DFT results

Q: What does DFT (r2SCAN) give for the (001) facet of Ca2NiSn2 (C2/m) (top layer Ca, then Sn)?
A: The work function is 3.29 eV.

Q: What does r2SCAN with HSE06 band edges give for an O(S) center in Li4P2S6 (lithium hexathiohypodiphosphate) (P-3m1) (lattice site 6i, frac. coords [0.11, 0.89, 0.74]) (remark: further charges may be stable)?
A: The transition level above valence band (+1/0) is 0.17 eV and the transition level below conduction band (+1/0) is 3.55 eV.

Task: estimate the hybrid DFT (HSE06) result for a randomly substituted solid solution of InxGa1−xSe (x = 0.104) (R3m).
Answer: calculated band gap 1.75 eV

Task: estimate the hybrid DFT (HSE06) result for the (10-14) facet of AlO6TiV2 (R3) (top layer O, then 2 O, from the bulk band edges).
Answer: ionization potential 5.10 eV

Q: What does RPA+ on r2SCAN's orbitals give for In hopping between interstitial positions in CdTe (cadmium telluride) (q=+1) (remark: this method missed its lab check)?
A: The migration barrier (in all three dimensions) is 0.78 eV.

Q: What does hybrid DFT (HSE06) give for interstitial O in TeSeO4 (Cc) (remark: further charges may be stable)?
A: The transition level above valence band (0/-2) is 1.61 eV and the transition level below conduction band (0/-2) is 2.58 eV.

Task: estimate the r2SCAN+rVV10 with HSE06 band edges result for a V(Si) center in Ag2SiTe3 (Cc).
Answer: unpaired electrons (charge 0) 0.00, unpaired electrons (charge -1) 1 and unpaired electrons (charge -2) 0.00

Task: estimate the r2SCAN+U result for a randomly substituted solid solution of BaMoxSn1−xO3 (x = 0.25) (Pm-3m).
Answer: energy of formation -2.56 eV per atom

Q: What does DFT (r2SCAN) give for a neutral As vacancy in AgZnAsS3 (Cc) (As-rich)?
A: The defect formation energy is 2.44 eV.

Q: What does r2SCAN+rVV10 give for the (20-1) facet of Ba3Ge2N2 (P21/m) (top layer Ba, then Ba and BaGeN)?
A: The work function is 2.57 eV.

Task: estimate the r2SCAN with HSE06 band edges result for a Sr(Ge) center in zinc blende Ge0.5Si0.5 (in the growth limit that most favours this defect) (remark: further charges may be stable).
Answer: formation energy with Fermi level in mid gap 4.59 eV

Q: What does DFT (r2SCAN) give for the (110) surface of fergusonite LaNbO4 (C2/c) (ending in La over O)?
A: The surface energy is 1.06 J/m².

Q: What does hybrid DFT (HSE06) give for a V(In)-N(O) pair in InGaZnO4 (IGZO) (P2/m) (chemically ordered alloy) (remark: N_O–v_In(+4) may not be converged; N_O(+5) may not be converged; the host may rearrange around v_In(0))?
A: The binding energy (positive if they attract) (Fermi level at the valence band's top) is 5.27 eV.

Task: estimate the r2SCAN with HSE06 band edges result for a La(Ba) center in BaGe2O5 (barium digermanate) (Cmce).
Answer: transition level above valence band (+1/0) 3.88 eV and transition level below conduction band (+1/0) 0.02 eV

Q: What does PBE0 give for a V(O)-Sr(La) pair in hexagonal lanthana (P-3m1)?
A: The metastable transition level above valence band (-1/-2) is 5.57 eV and the metastable transition level above valence band (-2/-3) is 5.59 eV.

Task: estimate the r2SCAN+U result for K4Ni3O6 (P1).
Answer: calculated least direct gap 0.90 eV

Task: estimate the r2SCAN+rVV10 result for the (010) facet of Au2BaS4Sn (C2221) (top layer Ba, then 2 S).
Answer: outer atoms move out from slab middle (Ba) -0.54 Å

Q: What does r2SCAN+rVV10 with HSE06 band edges give for a V(Nd) center in Na3NdSc2Te6 (C2/m) (in the growth limit that most favours this defect) (remark: further charges may be stable)?
A: The formation energy with Fermi level at valence band top (charge +3) is 1.55 eV, the formation energy with Fermi level at valence band top (charge +1) is 1.31 eV, the formation energy with Fermi level at valence band top (charge -1) is 2.43 eV, the formation energy with Fermi level at valence band top (charge -2) is 2.81 eV and the formation energy with Fermi level at valence band top (charge -3) is 3.45 eV.

Q: What does DFT (r2SCAN) give for a neutral V(O) center in Ir3O12Sr5 (P-62m) (oxygen-rich environment, lattice site 3f at (x, y, z) = (0.79, 0, 0))?
A: The defect formation energy is 3.51 eV.

Q: What does DFT (r2SCAN) give for a randomly substituted solid solution of Nb2Ga0.5Sn0.5C (P63/mmc)?
A: The energy of formation is -0.55 eV per atom.

Q: What does DFT (r2SCAN) give for the (100) facet of CaO11Ti5 (Pnma) (top layer 2 O, then 2 Ti and 3 O, from the bulk band edges)?
A: The electron affinity is 3.65 eV.

Task: estimate the hybrid DFT (HSE06) result for an O(i)-S(O) pair in monoclinic gallium(III) oxide (remark: S_O–O_i(+2) has rearranged away from the named sites).
Answer: binding energy (positive if they attract) (Fermi level at mid-gap) 1.70 eV

Q: What does DFT (r2SCAN) give for the (10-11) surface of Zr6ON (R32) (ending in Zr over O)?
A: The work function is 3.10 eV.

Task: estimate the DFT (r2SCAN) result for the (10-14) facet of Al8C3N4 (R-3m) (top layer AlN, then Al2C).
Answer: work function 3.08 eV

Task: estimate the DFT (r2SCAN) result for the (20-1) facet of Nb2S3 (P21/m) (top layer a half layer of Nb, then a half layer of S, S and 2 S).
Answer: work function 4.07 eV

Task: estimate the DFT (r2SCAN) result for the (013) surface of Lu2WO6 (P2/c) (ending in half a plane of O over O, from the bulk band edges).
Answer: electron affinity 3.58 eV

Task: estimate the r2SCAN+rVV10 result for ZrTeSe4 (P2/m).
Answer: exfoliation energy 18.1 meV/Å², exfoliation energy 79 meV/atom and layer ionisation energy 5.86 eV

Task: estimate the hybrid DFT (HSE06) result for a V(O) center in O9Pb3Ti2Zr (Cm) (2a site at (0.12, 0, 0.66)) (remark: further charges may be stable).
Answer: transition level above valence band (+2/0) 2.77 eV and transition level below conduction band (+2/0) 0.62 eV

Task: estimate the r2SCAN+rVV10 with HSE06 band edges result for ordered AgGa0.5Al0.5Se2 (I-4).
Answer: p type limit above valence band -0.17 eV and n type limit below conduction band 0.67 eV

Q: What does DFT (r2SCAN) give for the (20-21) facet of PtSi3Y2 (P6/mmm) (top layer PtSi3, then 4 Y)?
A: The surface energy is 1.30 J/m².

Task: estimate the DFT (r2SCAN) result for Au as a dilute alloying solute in CrGeNb (P-62m) (remark: it replaces Cr).
Answer: heat of solution at saturation 0.89 eV and change of volume 4.2 Å³ per solute atom

Q: What does r2SCAN with HSE06 band edges give for a F(O) center in MgO5Sn2 (Cmcm) (8f (0, 0.05, 0.12))?
A: The transition level above valence band (+1/0) is 3.55 eV and the transition level below conduction band (+1/0) is 0.05 eV.